Q: What does r2SCAN give for SrMn2As2 (space group I4/mmm)?
A: The root-mean-square displacement of Sr along one axis at 298 K is 0.122 angstrom, the root-mean-square displacement of Mn along one axis at 298 K is 0.100 angstrom and the root-mean-square displacement of As along one axis at 298 K is 0.098 angstrom.

Task: estimate the r2SCAN result for YK<sub>2</sub>F<sub>5</sub> (space group Pnma).
Answer: root-mean-square displacement of K along one axis at 298 K 0.124 angstrom, root-mean-square displacement of Y along one axis at 298 K 0.090 angstrom and root-mean-square displacement of F along one axis at 298 K 0.123 angstrom